1. monoclinic Pu2LiNaBr8 (space group P2/m): r²SCAN+rVV10 shifted to the HSE06 gap refractive index at 589 nm (at 38° from a) 1.76, refractive index at 589 nm (along b) 1.83, refractive index at 589 nm (at 41° from c) 1.84